Computed values

r2SCAN+rVV10 run on BaHgUBr6 in P-31c finished: Hg-site V_zz = 1.37 ×10²¹ V/m², (V_xx − V_yy)/V_zz at the Hg site = 0.00
r2SCAN+rVV10 run on KCaHgCl5 in C2/c finished: Hg-site V_zz = -10.5 ×10²¹ V/m², (V_xx − V_yy)/V_zz at the Hg site = 0.86, abs(C_Q) for Hg = 98.1 MHz, highest pure quadrupole resonance frequency of mercury = 54.8 MHz
r2SCAN+rVV10 run on Hg3Po2Br2 in I213 finished: Hg-site V_zz = -46.2 ×10²¹ V/m², (V_xx − V_yy)/V_zz at the Hg site = 0.25, abs(C_Q) for Hg = 433 MHz, highest pure quadrupole resonance frequency of mercury = 219 MHz
r²SCAN run on Ti2Pt2Cu in P4/mbm finished: Pt-site V_zz = 16.9 ×10²¹ V/m², (V_xx − V_yy)/V_zz at the Pt site = 0.07